{"formula": "the gas-phase abstraction Ru(PhEt)(chd) + CH3 → Ru(cyclo[C(CH2CH2)CHCHCHCHCH])(chd) + CH4", "case": "PhEt: ethylbenzene, chd: 1,3-cyclohexadiene", "xc": "PBE0-D3(BJ)//ωB97X-D3(BJ)", "remark": "the same calculation in ωB97M-V missed its lab check on activation energies", "Δ‡H at 298 K (doublet PES, referenced to separated reactants) [kJ/mol]": 39.2}
{"formula": "gas-phase reaction Y(iPr)3 → YH(iPr)2 + propene", "xc": "ωB97M-V//PBE0-D3(BJ)", "remark": "not checked against measurements", "enthalpy change of the reaction at 298 K [kJ/mol]": 93.5, "Gibbs free energy of reaction at 298 K and 1 bar [kJ/mol]": 42, "Gibbs free energy of reaction at 500 K and 1 bar [kJ/mol]": 5, "Gibbs free energy of reaction at 700 K and 1 bar [kJ/mol]": -32}
{"formula": "e + CoOF → O + CoF+ + 2e (dissociative ionization, gas phase)", "xc": "ωB97M-V//ωB97X-D3(BJ)", "remark": "not checked against measurements; unsure, as CCSD(T) disagrees", "minimum energy thermochemically required for the reaction at 0 K [eV]": 12.82}
{"formula": "N vacancy in a stack of amorphous HfO2 and amorphous SiO2 between TiN(001) electrodes with 1.7 more O per nm²", "case": "4.2 Å inside the electrode from interface 1 (with the amorphous HfO2), at a site bonded to 6 Ti, 8.6×10¹³ per cm²", "xc": "HSE06", "remark": "one site in one model; only its sign was checked against measurements", "Δφbn (positive if EWF rises) [eV]": -0.03}
{"formula": "single Y atom adsorbed on a suspended 2H-MoS2 monolayer", "xc": "dielectric-dependent range-separated hybrid r2SCAN", "remark": "a further charge may be stable", "charge state with the lowest formation energy at midgap EF [e]": 1, "highest stable charge state [e]": 2, "most negative thermodynamically stable charge [e]": -1}
{"formula": "gas-phase dissociative ionization e⁻ + 1-C4H8 → CH3CH2CHCH + H⁺ + 2 e⁻", "case": "parent molecule: 1-butene", "xc": "PBE0-D3(BJ)//ωB97X-D3(BJ)", "minimum energy thermochemically required for the reaction at 0 K [eV]": 18.21}
{"formula": "elementary step CHC(O)CHO* + * → CHC(O)CO* + H* on Cu(111)", "xc": "rev-vdW-DF2", "remark": "this method missed its lab check", "intrinsic activation energy of the surface step, from the adsorbed reactant [eV]": 1.03}
{"formula": "the gas-phase reaction MoOCl4 + SiF(OSiH3)3 → Mo(OSi(OSiH3)3)Cl4F", "case": "second reactant: a molecular model of a fluoride; surface modeled: silica", "xc": "transition-state theory with Eckart tunneling on ωB97M-V//ωB97X-D3(BJ)", "remark": "not checked against measurements", "log₁₀[k∞(100 °C)/(cm³ molec⁻¹ s⁻¹)]": -34.8, "log₁₀[k∞(200 °C)/(cm³ molec⁻¹ s⁻¹)]": -30.9, "log₁₀[k∞(300 °C)/(cm³ molec⁻¹ s⁻¹)]": -28.4, "log₁₀[k∞(400 °C)/(cm³ molec⁻¹ s⁻¹)]": -26.6}
{"formula": "Pd3Te2", "sg": "#63", "case": "r2SCAN structure, axes a < c < b", "xc": "LAK", "⟨vF⟩ [×10⁵ m/s]": 6.24}
{"formula": "gas-phase oxidative addition Rh(EtCp)(CO) + NH3 → RhH(EtCp)(NH2)(CO)", "xc": "transition-state theory with Eckart tunneling on ωB97M-V//ωB97X-D3(BJ)", "remark": "this method missed its lab check on rates; may be far slower at low pressure; the pair may be trapped as a complex", "log₁₀[k∞(100 °C)/(cm³ molec⁻¹ s⁻¹)]": -15.2, "log₁₀[k∞(200 °C)/(cm³ molec⁻¹ s⁻¹)]": -15.0, "log₁₀[k∞(300 °C)/(cm³ molec⁻¹ s⁻¹)]": -14.8, "log₁₀[k∞(400 °C)/(cm³ molec⁻¹ s⁻¹)]": -14.6}
{"formula": "Mo", "sg": "#229", "case": "atomic carbon adsorbed on the (110) surface, unreconstructed, with the step along [1-11], on the vicinal (5 4 -1) surface with terraces 11.5 Å wide, one C per 8.1 Å of step, with C at the step, bonded to 2 Mo of the step's edge and 2 Mo of the terrace", "xc": "PBEsol", "height relative to the unrelaxed step edge [Å]": 0.19, "lateral distance from the unrelaxed step edge (positive towards the lower terrace) [Å]": -1.19, "minimum C-Mo distance [Å]": 1.96}
{"formula": "hydroxylated m-HfO2(-111) with terminal and bridging OH coverages of 2.3 and 2.3 nm⁻²", "case": "O atom (bonded to H and O; donating an H bond to O) of intact adsorbed H2O2, coverage 0.76 per nm²", "xc": "r2SCAN ΔSCF on r2SCAN+rVV10 geometries", "remark": "its lab check passed, but had no case like this", "initial-state O 1s chemical shift referenced to the substrate signal [eV]": 1.85}
{"formula": "α-Al2O3", "case": "interstitial F, in the growth that favours it most, with chemical potentials relative to the elements of -2.96 eV for F", "xc": "r2SCAN with HSE06 band edges", "remark": "a lower state may be missing; not checked against measurements", "formation energy in the +2 charge state with the Fermi level at the valence band maximum [eV]": 1.95, "formation energy in the +1 charge state with the Fermi level at the valence band maximum [eV]": 3.08, "formation energy in the 0 charge state with the Fermi level at the valence band maximum [eV]": 6.10, "formation energy in the -1 charge state with the Fermi level at the valence band maximum [eV]": 8.30, "formation energy (EF = Eg/2) [eV]": 4.24}
{"formula": "the reaction Ni(EtCp)2* → Ni(cyclo[C(CHCH3)CHCHCHCH])(EtCp)* + H* on Ni(111)", "xc": "r2SCAN+rVV10//rev-vdW-DF2", "remark": "the same calculation in rev-vdW-DF2 missed its lab check", "intrinsic activation energy of the surface step, from the adsorbed reactant [eV]": 0.47, "apparent activation energy relative to the gas-phase reactant [eV]": -1.46}
{"formula": "the second transition state in the aqueous cleavage of the Si-N bond of Si(OH)3-NH2 (a cluster model of silicon nitride) by water", "case": "4 further explicit waters, in pure water, associative path; at this point: 2 H transfers", "xc": "B3LYP-D4/C-PCM", "Si-N bond distance (bond to the leaving group) [Å]": 1.949, "magnitude of the imaginary frequency ν‡ [1/cm]": 792}
{"formula": "amorphous indium gallium zinc oxide with an atomic ratio of In:Ga:Zn = 4:1:1", "case": "O atom (bonded to 2 In and 1 Ga; 2.96 Å from the defect) at interstitial H (charge -1; as H on metal; nearest metals In at 1.8 Å, In at 2.1 Å, Zn at 2.2 Å, Zn at 2.8 Å and Ga at 3.0 Å)", "xc": "LAK on r2SCAN geometries", "remark": "such values missed their lab check; a learned potential made the glass; the structure isn't a minimum in HSE06; usually not the lowest form at this charge", "¹⁷O quadrupolar coupling constant C_Q [MHz]": 4.68}
{"formula": "second saddle point on the pathway for aqueous-phase Si–N cleavage by NH3 in a Si(NHSiH3)2F–NHSiH3 cluster representing silicon nitride", "case": "3 further explicit waters, etchant at 1 mol/L, associative path; at this point: H transfer", "xc": "ωB97M-V/SMD//B3LYP-D4", "Si–N(leaving group) Wiberg bond index": 0.54, "IAO partial charge of the central Si [e]": 1.76, "intrinsic atomic orbital (IAO) charge of the departing nitrogen [e]": -1.09}
{"formula": "gaseous Cu(acac)(OH2)", "case": "name: (acetylacetonato)(aqua)copper", "xc": "ωB97M-V//ωB97X-D3(BJ)", "remark": "not checked against measurements", "adiabatic electron affinity (anion is a weakly bound complex of fragments) [eV]": 0.10, "vertical detachment energy (VDE) of the anion as a loosely bound fragment complex [eV]": 1.13}
{"formula": "amorphous AlOF (a-AlOF)", "case": "reaction Al* + 3 F* + Si(CH3)3(OCH3)(g) → Al vacancy + AlF2(OCH3)(g) + SiF(CH3)3(g) at a top Al atom (originally bonded to 4 F and 2 O), in a rebuilt form of the surface, 1.39 nm² cell", "xc": "rev-vdW-DF2//r2SCAN+rVV10", "remark": "r2SCAN+rVV10 missed its lab check on which materials etch; one site of one small amorphous model", "net reaction energy per atom removed [eV]": 4.63}
{"formula": "ZnGaInO4", "sg": "#10", "case": "Sn–vacancy defect pair (Sn_{Ga}–V_{Zn}), Ga and Zn ordered in rows, charge 0, spin 1/2, about C1 symmetry, nucleus: Zn with 4 O at 1.96 to 2.01 Å, 4.4 Å from the atom with the most spin", "xc": "HSE06", "remark": "this charge is never the stable one; the isotropic part lacks core polarization", "isotropic part of the zinc-67 hyperfine coupling [MHz]": -2.47, "⁶⁷Zn dipolar hyperfine coupling T (A∥ = a_iso + 2T) [MHz]": 0.37}
{"formula": "zinc blende InP", "sg": "#216", "case": "I-for-P substitution, charge +2, no free-carrier scattering, 1e20 defects/cm³", "xc": "PBEsol (partly with r2SCAN force constants) + T-matrix and Boltzmann transport", "remark": "the same calculation in r2SCAN missed its lab check on dopants that give free carriers", "κL (300 K, defect mass perturbation only) [W/mK]": 27.3}
{"formula": "CH3CH(CH2)CH3 ligand loss from adsorbed Al(CH3CH(CH2)CH3)(acac) giving surface-bound Al(acac) and CH3CH(CH2)CH3 species on CoAl(110) (Al/Co-terminated)", "case": "acac: acetylacetonate", "xc": "harmonic transition-state theory on RPBE//rev-vdW-DF2", "remark": "an earlier saddle may be higher", "lg(k_rev/s⁻¹) at 300 °C, site-normalised, unit coverages": 5.5}
{"formula": "gas-phase ion-pair formation e⁻ + Ni(CO)(PMe3) → Ni(PMe3)⁻ (as loosely held pieces) + CO⁺ + e⁻", "xc": "r2SCAN-D4//ωB97X-D3(BJ)", "remark": "not checked against measurements; the double hybrid and the other functionals disagree", "minimum energy thermochemically required for the reaction at 0 K [eV]": 16.70}
{"formula": "gaseous BiO", "case": "name: bismuth monoxide", "xc": "r2SCAN-D4//ωB97X-D3(BJ)", "remark": "not checked against measurements", "ionisation energy (vertical) [eV]": 8.24, "IE_ad [eV]": 8.28, "vertical EA [eV]": 1.24, "electron affinity (adiabatic) [eV]": 1.38, "VDE (anion) [eV]": 1.36}